First-principles data

fluorite-type PbF2; r²SCAN+rVV10; Pb s character of the valence band edge 37 %
Pb(AsF6)F2 in No. 12; r²SCAN+rVV10; Pb s character of the valence band edge 32 %
Ruddlesden–Popper Cs2PbBr4; r²SCAN+rVV10; Pb s character of the valence band edge 27 %